Simulation summary

Calculations on a neutral vacancy on the Si sublattice (next to 4 Ge) in trigonal Ge<sub>10</sub>Si<sub>3</sub>C<sub>3</sub> (P3m1) (cell size N<sub>atoms</sub> = 48) with PBEsol (remark: doubtful: a label or description may not fit the structure that was computed) yield a density of states within about 0.4 eV of the Fermi energy of 0.194 states/eV per atom.
With LAK, we obtain for the neutral Mo self-interstitial in cubic MoPd<sub>12</sub> intermetallic (Im-3) (cell size N<sub>atoms</sub> = 26) a density of states within about 0.4 eV of the Fermi energy of 0.908 states/eV per atom.
With r2SCAN, we obtain for a Li-on-Ga substitution in MAX-phase V<sub>2</sub>GaC (1 out of 8) a density of states within about 0.4 eV of the Fermi energy of 0.553 states/eV per atom.
With BEEF-vdW, we obtain for monoclinic MgZr<sub>3</sub>Ni<sub>8</sub> intermetallic (Cm) a density of states within about 0.4 eV of the Fermi energy of 0.812 states/eV per atom.
With r2SCAN+rVV10, we obtain for a Mn-on-Ti substitution (site 1 of 2) in rhombohedral strontium titanium oxide SrTi<sub>4</sub>O<sub>8</sub> (R-3m) (1 out of 8) (remark: doubtful: the cells may be in different spin or electronic states, so their differences needn't come from the stated change) a density of states within about 0.4 eV of the Fermi energy of 0.275 states/eV per atom and a total magnetic moment per cell of 6.902 μB.
With r2SCAN, we obtain for tetragonal Ca<sub>2</sub>Zn<sub>2</sub>In intermetallic (P4/mbm) a density of states within about 0.4 eV of the Fermi energy of 0.541 states/eV per atom.
With HSE06, we obtain for tetragonal Nb<sub>5</sub>B<sub>2</sub>P (I4/mcm) a density of states within about 0.4 eV of the Fermi energy of 0.203 states/eV per atom, a Voigt–Reuss–Hill shear modulus of 181.8 GPa, a VRH-averaged elastic modulus E of 439.7 GPa, an elastic stiffness constant C<sub>11</sub> of 508.1 GPa, an elastic stiffness constant C<sub>12</sub> of 119.6 GPa and an elastic stiffness constant C<sub>13</sub> of 139.4 GPa.
Calculations on tetragonal barium silver tin germanide Ba<sub>2</sub>Ag<sub>4</sub>SnGe<sub>3</sub> (P-4m2) with r2SCAN+SOC yield a density of states within about 0.4 eV of the Fermi energy of 0.481 states/eV per atom.